Computed values

Formula	Case	Theory	Remark	Energy relative to the mean of the two neighbouring charge states (positive if this form is never stable) [eV]
amorphous In-Ga-Zn-O (In:Ga:Zn = 1:3:2)	O vacancy holding one H (charge 0; as H on metal; the missing O was bonded to 3 Ga; nearest metals Ga at 1.8 Å, Ga at 1.8 Å, Ga at 2.0 Å, Ga at 3.5 Å and Zn at 3.5 Å)	HSE06 hybrid DFT	not checked against measurements; a learned potential made the glass; it may ionize in a larger cell	0.67
amorphous InGaZnO4 of low density (5.53 g/cm³)	O vacancy holding two H (charge +1; as two H on metals; the missing O was bonded to 2 In, 1 Ga and 1 Zn; nearest metals Ga at 1.7 Å, Zn at 2.0 Å, In at 2.6 Å, In at 2.9 Å and Ga at 3.1 Å)	HSE06 hybrid DFT	not checked against measurements; a learned potential made the glass; the structure isn't a minimum in HSE06	2.00
amorphous gallium zinc oxide with an atomic Ga:Zn ratio of 1:5	O vacancy (charge +1; the missing O was bonded to 2 Ga and 1 Zn; nearest metals Ga at 1.6 Å, Zn at 2.0 Å, Ga at 2.9 Å, Zn at 3.0 Å and Ga at 3.4 Å)	HSE06 hybrid DFT	not checked against measurements; a learned potential made the glass	0.84
amorphous indium zinc oxide with an atomic In:Zn ratio of 1:1	O vacancy (charge +1; the missing O was bonded to 1 In and 2 Zn; nearest metals Zn at 1.8 Å, In at 2.0 Å, Zn at 2.3 Å, Zn at 3.4 Å and Zn at 3.5 Å)	HSE06 hybrid DFT	not checked against measurements; a learned potential made the glass	0.39
amorphous In-Ga-Zn-O (In:Ga:Zn = 1:1:2)	O vacancy (charge +1; the missing O was bonded to 1 In, 1 Ga and 1 Zn; nearest metals Ga at 1.6 Å, In at 2.0 Å, Zn at 2.4 Å, Zn at 3.2 Å and Zn at 3.3 Å)	HSE06 hybrid DFT	not checked against measurements; a learned potential made the glass	0.33
amorphous In-Ga-Zn-O (In:Ga:Zn = 5:1:3)	O vacancy holding one H (charge 0; as H on metal; the missing O was bonded to 2 In, 1 Ga and 1 Zn; nearest metals In at 2.0 Å, In at 2.0 Å, In at 2.6 Å, In at 3.3 Å and Ga at 3.5 Å)	HSE06 hybrid DFT	not checked against measurements; a learned potential made the glass; the structure isn't a minimum in HSE06; it may ionize in a larger cell	1.26
amorphous In-Ga-Zn-O (In:Ga:Zn = 1:3:6)	O vacancy (charge +1; the missing O was bonded to 1 In, 1 Ga and 1 Zn; nearest metals In at 2.1 Å, Ga at 2.2 Å, Zn at 2.4 Å, Zn at 3.2 Å and Ga at 3.2 Å)	HSE06 hybrid DFT	not checked against measurements; a learned potential made the glass; it may ionize in a larger cell	0.26
amorphous In-Ga-Zn oxide (In:Ga:Zn = 2:3:1)	O vacancy holding one H (charge 0; as H on metal; the missing O was bonded to 1 In and 2 Ga; nearest metals In at 2.0 Å, Zn at 2.2 Å, In at 3.1 Å, Ga at 3.2 Å and Ga at 3.2 Å)	HSE06 hybrid DFT	not checked against measurements; a learned potential made the glass	0.56
amorphous In-Ga-Zn-O (In:Ga:Zn = 4:1:1)	O vacancy (charge +1; the missing O was bonded to 4 In; nearest metals In at 2.2 Å, In at 2.3 Å, In at 2.5 Å, In at 2.7 Å and Ga at 3.3 Å)	HSE06 hybrid DFT	not checked against measurements; a learned potential made the glass; it may ionize in a larger cell	0.40
amorphous indium gallium oxide with an atomic In:Ga ratio of 1:5	O vacancy holding one H (charge 0; as H on metal; the missing O was bonded to 1 In and 2 Ga; nearest metals Ga at 1.8 Å, In at 2.1 Å, Ga at 2.7 Å, Ga at 3.5 Å and Ga at 3.6 Å)	HSE06 hybrid DFT	not checked against measurements; a learned potential made the glass; it may ionize in a larger cell	0.44
amorphous In-Ga-Zn oxide (In:Ga:Zn = 5:1:6)	O vacancy (charge +1; the missing O was bonded to 1 In and 3 Zn; nearest metals In at 2.0 Å, Zn at 2.4 Å, Zn at 2.5 Å, Zn at 2.7 Å and Zn at 3.7 Å)	HSE06 hybrid DFT	not checked against measurements; a learned potential made the glass	0.69
amorphous indium zinc oxide with an atomic In:Zn ratio of 2:1	O vacancy (charge +1; the missing O was bonded to 3 In; nearest metals In at 1.9 Å, In at 2.1 Å, In at 2.2 Å, Zn at 3.5 Å and Zn at 3.6 Å)	HSE06 hybrid DFT	not checked against measurements; a learned potential made the glass; the structure isn't a minimum in HSE06; it may ionize in a larger cell	0.75
amorphous gallium zinc oxide with an atomic Ga:Zn ratio of 1:1	O vacancy (charge +1; the missing O was bonded to 2 Ga and 1 Zn; nearest metals Zn at 1.5 Å, Ga at 1.8 Å, Ga at 3.0 Å, Ga at 3.1 Å and Ga at 3.3 Å)	HSE06 hybrid DFT	not checked against measurements; a learned potential made the glass	0.76
non-crystalline Ga2O3	O vacancy holding one H (charge 0; as H on metal; the missing O was bonded to 3 Ga; nearest metals Ga at 1.8 Å, Ga at 2.0 Å, Ga at 2.1 Å, Ga at 3.2 Å and Ga at 3.4 Å)	HSE06 hybrid DFT	not checked against measurements; a learned potential made the glass	0.69
amorphous indium gallium oxide with an atomic In:Ga ratio of 1:2	O vacancy (charge +1; the missing O was bonded to 1 In and 3 Ga; nearest metals Ga at 1.8 Å, Ga at 1.8 Å, Ga at 2.3 Å, In at 2.8 Å and Ga at 3.1 Å)	HSE06 hybrid DFT	not checked against measurements; a learned potential made the glass	1.08